Simulation summary

Formula; Symmetry; Case; Method; Remark; Result
3R-molybdenum disulphide; -; In_Mo, 1 of 12 replaced; GFN1-xTB (tight binding); doubtful: it relaxed to a cell whose proportions differ from the given one's by over 8%; "calculated maximum bandgap in the neighbourhood of the Fermi energy 0.206 eV; calculated electronic gap between occupied and empty levels 0.000 eV"
Cu2IrOsO6; R-3; -; WC; -; calculated bandgap 0.00 eV
Y4AsO4Cl; P2/m; N_O (site 1 of 2), N doping level: 25%; HSE; -; calculated electronic gap between occupied and empty levels 0.000 eV
Ti2Mo2CN; I-4m2; (100) slab, 6.4 Å thick film; r²SCAN; -; calculated bandgap 0.00 eV
CoFe; Cmmm; (100) slab, 6.9 Å thick film; WC; doubtful: it includes the strain energy of another functional's geometry; surface formation energy 3.55 J m⁻²
disilicon dinitride oxide (Si2N2O); Cmc2_1; (110) slab, 4.7 Å thick film; r²SCAN; -; ionization potential (IP) 6.99 eV
tin carbide (SnC); P3m1; (11-20) slab, 3.6 Å thick film; GGA-PBE; -; calculated min. direct gap 0.327 eV
ordered MgCd0.5Zn0.5SO; Pm; -; MACE-MPA-0 (machine-learned potential); -; E_f -1.52 eV per atom
monoclinic bismuth antimonate; -; Pb_Bi, Pb doping level: 16.7%; HSE06@PBE; -; "calculated maximum bandgap in the neighbourhood of the Fermi energy 2.406 eV; calculated electronic gap between occupied and empty levels 0.889 eV; net spin magnetization integrated over the cell 1 μ_B; largest local magnetic moment (spin contribution) 0.189 μ_B"
β-Nb2C; P-31m; -; DFT-LDA; -; electronic DOS in a window of about ±0.4 eV centered on the Fermi energy 0.480 states/eV per atom
Mg3H4O5; P-3m1; Li_Mg (site 1 of 2), 1 of 12 replaced; r2SCAN+D3(BJ); -; "cell parameter a 3.056 Å; c-axis lattice parameter 11.80 Å; ΔV/V (per-atom volumes) -0.604 %"
B1 zirconium mononitride; -; (001) slab, 13.8 Å thick film; DFT-LDA; -; electronic DOS in a window of about ±0.2 eV centered on the Fermi energy 0.281 states/eV per atom